Computed values

We ran GGA-PBEsol on a neutral Ru monovacancy (next to 5 Pt and 7 Ru) in Ru₃Pt₅ (C2/m) (24-atom cell, Ru-rich) and found that its formation energy is 2.0 eV. When a neutral Nb monovacancy in TaNb₂N₃ (P6̄m2) (24-atom cell, from the pure elements) is calculated with MACE-MPA-0 (machine-learned potential), the formation energy is 2.5 eV. When a neutral Ta monovacancy in TaNbN₂ (Imm2) (32-atom cell, from the pure elements) is calculated with MACE-MPA-0 (machine-learned potential), the formation energy is 2.2 eV. We ran r2SCAN meta-GGA on a neutral H interstitial defect in Al₆N₅P (P3m1) (36-atom cell, from the pure elements) (remark: doubtful: it includes the strain energy of another functional's geometry) and found that its formation energy is 1.2 eV. We ran rev-vdW-DF2 on a neutral Si-on-Co antisite (site 2 of 2) in Co3NiSi8 (I4/mmm) (24-atom cell, from the pure elements) (remark: doubtful: it includes the strain energy of another functional's geometry) and found that its formation energy is 3.1 eV. When a neutral Mn vacancy in Y2Mn2O7 (Fd-3m) (44-atom cell, from the pure elements) is calculated with GGA-PBEsol, the formation energy is 9.8 eV. When neutral Mg on the Ca site in Ca₂MgCdN₂I₂ (Cmm2) (32-atom cell, from the pure elements) is calculated with PET-MAD-S 1.6 (machine-learned potential), the formation energy is 0.9 eV. When neutral S on the Se site in Cd₂SSe (P4̄m2) (32-atom cell, from the pure elements) is calculated with DFT-LDA (remark: doubtful: it includes the strain energy of another functional's geometry), the formation energy is -0.4 eV. When a neutral C monovacancy (site 2 of 2) in 4H-carborundum (P6₃mc) (32-atom cell, C-rich) is calculated with GGA-PBEsol (remark: doubtful: it includes the strain energy of another functional's geometry), the formation energy is 3.9 eV. We ran GGA-PBEsol on a neutral As monovacancy (site 8 of 10) in InGaAl₈As₁₀ (P1) (40-atom cell, from the pure elements) (remark: doubtful: it includes the strain energy of another functional's geometry) and found that its formation energy is 4.0 eV. When a neutral Sn monovacancy (site 2 of 3) in Sn₃SiGe₄ (Cm) (32-atom cell, from the pure elements) is calculated with r²SCAN+rVV10 (remark: doubtful: it includes the strain energy of another functional's geometry), the formation energy is 2.1 eV. When a neutral N monovacancy in nitratine (nitrate of soda) (30-atom cell, from the pure elements) is calculated with GGA-PBE, the formation energy is 2.7 eV. We ran MACE-MPA-0 (machine-learned potential) on a neutral Nb monovacancy in ilmenite-type sodium metaniobate (40-atom cell, from the pure elements) and found that its formation energy is 14.0 eV. We ran SCAN on a neutral Ti vacancy (next to 8 Si and 4 Ta) in NbTaTi2Si4 (Pmmm) (32-atom cell, from the pure elements) (remark: doubtful: it includes the strain energy of another functional's geometry) and found that its formation energy is 2.5 eV. When a neutral Ta monovacancy in TaN (tantalum(III) nitride) (P3̄m1) (36-atom cell, N-rich) is calculated with GGA-PBEsol, the formation energy is 0.5 eV. When a neutral Cd monovacancy in CdZn₃S₄ (P3m1) (32-atom cell, from the pure elements) is calculated with GGA-PBE (remark: doubtful: it includes the strain energy of another functional's geometry), the formation energy is 3.0 eV. When a neutral Mg vacancy in MgZnSi2O6 (R3) (40-atom cell, from the pure elements) is calculated with GGA-PBEsol, the formation energy is 8.6 eV. When a neutral Se monovacancy (site 4 of 4) in WSSe (P3m1) (36-atom cell, from the pure elements) is calculated with PBE+D3(BJ), the formation energy is 2.8 eV. We ran LAK on a neutral Te monovacancy (next to 6 Ge) in trigonal Ge₂Bi₂Te₅ (36-atom cell, from the pure elements) (remark: doubtful: it includes the strain energy of another functional's geometry) and found that its formation energy is 1.8 eV. When neutral Ag on the Cu site in CuAgBr₂ (P4̄m2) (32-atom cell, from the pure elements) is calculated with r²SCAN+D3(BJ)-ATM, the formation energy is -0.2 eV. When a neutral Sb monovacancy (site 3 of 3) in Ga₂Al₂AsSb₃ (R3m) (32-atom cell, from the pure elements) is calculated with PET-OMat-S (machine-learned potential), the formation energy is 2.9 eV. When neutral Ga on the As site (site 3 of 3) in Ga₂Al₂PAs₃ (P1) (32-atom cell, from the pure elements) is calculated with GGA-PBE, the formation energy is 2.9 eV. We ran SevenNet-l3i5 (machine-learned potential) on a neutral Ge monovacancy (site 4 of 7) in SiGe₇ (P3m1) (32-atom cell, Ge-rich) and found that its formation energy is 1.6 eV. We ran PET-MAD-S 1.6 (machine-learned potential) on a neutral N monovacancy (next to 3 Hf and 3 Ti) in Ti₂HfCN₂ (P3m1) (under +2.4% of biaxial strain in the (0001) plane, 24-atom cell, from the pure elements) and found that its formation energy is 3.4 eV.